Calculated properties

1. KMgH3 (space group Pm-3m): HSE06@PBE calculated maximum gap around the Fermi energy 3.643 eV, calculated occupied-unoccupied gap 3.643 eV
2. ordered Ga0.75Al0.25As (space group Amm2), neutral V_Al, 32-atom supercell: DFT-PBE calculated maximum gap around the Fermi energy 0.266 eV, calculated occupied-unoccupied gap 0.000 eV; vs measured: Ga0.75Al0.25As (alloy, F-43m): band gap = 1.81 eV (film, 300 K, direct, reflectivity)
3. NaBiTeSe (space group P3m1), Co substituting for Na (5-fold site), 1 in 8: DFT-HSE06 (remark: doubtful: the step to a band edge, which was taken from another method's bands, may not hold here) calculated maximum gap around the Fermi energy 1.399 eV, calculated occupied-unoccupied gap 0.366 eV
4. rhombohedral barium titanate, La_Ba, doped with 25% lanthanum: revPBE calculated maximum gap around the Fermi energy 2.212 eV, calculated occupied-unoccupied gap 0.000 eV; vs measured: undoped BaTiO3 (P4mm): band gap = 3.25 eV
5. Na2CaOF2 (space group P4/mmm), Cd substituting for Na, 1 in 8: DFT-r2SCAN calculated maximum gap around the Fermi energy 2.082 eV, calculated occupied-unoccupied gap 0.000 eV
6. phosgenite-type Pb2CO3Br2, Cl_Br (13-fold site), 1 out of 8: HSE06@PBE calculated maximum gap around the Fermi energy 3.867 eV, calculated occupied-unoccupied gap 3.867 eV
7. ordered Hf0.5Zr0.5SiO4 (space group I-4): DFT-PBE calculated maximum gap around the Fermi energy 4.265 eV, calculated occupied-unoccupied gap 4.265 eV
8. ordered Mg0.75Cd0.125Zn0.125O (space group P2/m), F_O (site 3 of 4), doped with 6.25% fluorine: DFT-r2SCAN calculated maximum gap around the Fermi energy 2.935 eV, calculated occupied-unoccupied gap 0.000 eV